Formula & Space group & Case & Theory & Volume per atom [Å^3/atom] \\
\hline
scandium tin oxide Sc$_2$Sn$_2$O$_7$ & No. 12 & - & PBEsol & 14.4 \\
yttrium rhodium phosphide YRh$_2$P$_2$ & No. 129 & under uniaxial strain of +1% in the [001] direction & PBEsol & 15.7 \\